Compound & Symmetry & Case & Functional & Remark & Principal ¹⁷O hyperfine value (smallest in size) [MHz] & Principal ¹⁷O hyperfine value (middle in size) [MHz] & Principal ¹⁷O hyperfine value (largest in size) [MHz] & Core-polarization part of the isotropic ¹⁷O hyperfine coupling [MHz] \\
\hline
baddeleyite (ZrO2) & - & F_O defect, charge 0, spin 1/2, on the O site with 3 Zr at a mean 2.09 Å, about C1 symmetry, nucleus: O with 4 Zr at 2.14 to 2.29 Å, 2.14 Å from the atom with the most spin & HSE & - & 5.82 & 7.86 & -12.5 & 3.25 \\
alpha-Al2O3 & R-3c & interstitial H next to interstitial O, charge 0, spin 1/2, about C1 symmetry, nucleus: O with 4 Al at 1.83 to 2.04 Å, 3.81 Å from the atom with the most spin & HSE & this charge is never the stable one & -8.30 & -8.37 & -21.1 & 3.17 \\
InGaZnO4 & P2/m, #10 & F_i defect, Ga and Zn ordered in rows, charge +2, spin 3/2, about Cs symmetry, nucleus: O with 2 Ga at 1.82 to 2.10 Å and 2 Zn at 2.14 to 2.17 Å, 2.32 Å from the atom with the most spin & HSE & - & 5.91 & 6.29 & -47.4 & 15.6 \\
m-HfO2 & - & Mn_Hf defect, charge -1, spin 2, about C1 symmetry, nucleus: O with 3 Hf at 2.06 to 2.11 Å, 2.72 Å from the atom with the most spin & HSE & - & -1.12 & -1.17 & -4.20 & 0.44 \\
alpha-quartz SiO2 & - & H_i-B_Si, charge +1, spin 1/2, about C1 symmetry, nucleus: O with 2 Si at 1.60 to 1.64 Å, 2.63 Å from the atom with the most spin & HSE & HSE06, which gave the structure, may spread the hole too far & -2.31 & -2.41 & -23.8 & 5.69 \\
wurtzite ZnO & P6_3mc, #186 & N_i defect, charge +1, spin 1, about Cs symmetry, nucleus: O with 4 Zn at 1.93 to 1.98 Å, 2.95 Å from the atom with the most spin, mean of 2 alike & HSE & - & -3.13 & -3.34 & -10.1 & 1.76 \\
rutile TiO2 & P42/mnm & W on Ti's site, charge +1, spin 1/2, about D2h symmetry, nucleus: O with 3 Ti at 1.94 to 1.99 Å, 3.49 Å from the atom with the most spin, mean of 4 alike & HSE & - & -0.02 & -0.24 & -0.75 & -0.14 \\
HfZrO4 & Pc & Ti on Hf's site, polar orthorhombic phase, Hf and Zr in alternate (001) planes, charge -2, spin 1, about C1 symmetry, nucleus: O with 2 Zr at 2.03 to 2.17 Å and 1 Hf at 2.10 Å, 3.59 Å from the atom with the most spin & HSE & - & -1.70 & -1.82 & -3.66 & 0.34 \\
hafnon (HfSiO4) & - & P_Si defect, charge -2, spin 1/2, about C1 symmetry, nucleus: O with 1 Si at 1.66 Å and 2 Hf at 2.06 to 2.30 Å, 2.88 Å from the atom with the most spin & HSE & this charge is never the stable one & -11.6 & -11.8 & -17.7 & 1.22 \\
tetragonal SrTiO3 & I4/mcm, #140 & V_Sr defect, charge -1, spin 1/2, about C1 symmetry, nucleus: O with 2 Ti at 1.86 to 1.98 Å and 3 Sr at 2.68 to 2.83 Å, 2.79 Å from the atom with the most spin, mean of 2 alike & HSE & this charge is never the stable one; some of the distortion may be the host's own & 0.32 & 0.45 & -11.3 & 3.17 \\